Calculations on a vacancy of Ti in amorphous Ti47N33O20 (mean over sites) with DFT (r2SCAN) (remark: not checked against measurements; a learned potential made the glass; sites were chosen for an easy hop of the host's atom) yield a barrier for a neighbouring Ti atom to hop in of 0.92 eV.